Computed values

When BiSbNb2O8 (#2) is calculated with DFT-LDA (remark: doubtful: it includes the strain energy of another functional's geometry), the excess enthalpy over a mechanical mixture of P-1 BiNbO4 and P-1 SbNbO4 is -5.251 meV per atom.